Simulation summary

PBEsol on rescaled r²SCAN geometries predicts that an oxygen interstitial defect in WN (tungsten mononitride) in Pm-3m (most stable, O-for-N kick-out, O surrounded by 4 W, host N relaxed off lattice sites, μ_O from H<sub>2</sub>O with loss of H<sub>2</sub>) (remark: not checked against measurements; the lowest interstitial has a host atom off its site, which may take a high barrier to reach; in the undisturbed crystal it would dissolve less, bind to vacancies much more strongly and perhaps move faster) has an energy of solution ΔE<sub>sol</sub> (ZPE not included) of 0.71 eV and an energy of solution corrected for zero-point vibrations using r2SCAN frequencies of 0.50 eV. RPBE on r²SCAN geometries gives an Sb atom inserted into amorphous W<sub>64</sub>B<sub>20</sub>N<sub>16</sub> (initially placed in the largest voids and relaxed, averaged over sites) (remark: not checked against measurements; a learned potential made the glass; the glass settled further at some sites) a dissolution energy relative to bulk Sb of 2.34 eV. PBEsol on rescaled r²SCAN geometries predicts that C trapped at a vacancy of Ta in TaB2 in P6/mmm (C next to 3 B, host B displaced off the lattice sites, including the vacancy's formation, C taken from diamond, removed Ta referred to the pure element) (remark: not checked against measurements; the real crystal is probably full of vacancies, unlike this ideal one) has an energy of solution ΔE<sub>sol</sub> (ZPE not included) of 5.16 eV. r²SCAN+rVV10 on rescaled r²SCAN geometries gives chlorine trapped by the molybdenum vacancy in MoP (molybdenum phosphide) in P-6m2 (relative to the vacancy-free host, Cl adjacent to 2 Mo and 6 P, HCl as Cl source and H<sub>2</sub> as by-product, pure Mo as reservoir for the removed Mo) (remark: not checked against measurements) an energy of solution ΔE<sub>sol</sub> (ZPE not included) of 5.98 eV and an energy of solution corrected for zero-point vibrations using r2SCAN frequencies of 5.99 eV. r²SCAN+rVV10 on rescaled r²SCAN geometries gives sulfur trapped by the silicon vacancy in Mo<sub>3</sub>Si (trimolybdenum silicide) in Pm-3n (S neighboring 12 Mo, incl. Si vacancy formation, μ_S from H<sub>2</sub>S with H<sub>2</sub> as product, μ_Si from pure Si) (remark: not checked against measurements) an energy of solution ΔE<sub>sol</sub> (ZPE not included) of 2.56 eV and an energy of solution corrected for zero-point vibrations using r2SCAN frequencies of 2.45 eV. HSE06 on r²SCAN geometries gives an extra Rh atom in phosphosilicate glass with one P to eight Si (charge +1, Fermi level at mid-gap, mean over cells' lowest sites) (remark: not checked against measurements; the glass is a bond-switching model) a solution energy relative to a free Rh atom of -2.03 eV. r²SCAN+rVV10 on rescaled r²SCAN geometries predicts that interstitial B in Ti2N in P42/mnm (most stable site, B taken from B2H6 with release of H2) (remark: not checked against measurements) has an energy of solution ΔE<sub>sol</sub> (ZPE not included) of 0.58 eV and an energy of solution corrected for zero-point vibrations using r2SCAN frequencies of 0.25 eV. RPBE on r²SCAN geometries gives substitutional manganese on the aluminum site in Mo<sub>3</sub>Al in Pm-3n (remark: not checked against measurements) a dissolution energy of Mn with elemental bulk Mn and Al as reference states of 1.26 eV. PBEsol on r²SCAN geometries predicts that a nickel interstitial defect in NbSi<sub>2</sub> (niobium disilicide) in P6<sub>2</sub>22 (remark: not checked against measurements) has a dissolution energy of Ni, referenced to bulk Ni of 0.92 eV.